When MgAl2Se4 (space group I-4) is calculated with the RPA on a reaction (on r2SCAN's orbitals), the ΔE (RPA) for Se(s) loss is 1.87 eV per Se atom.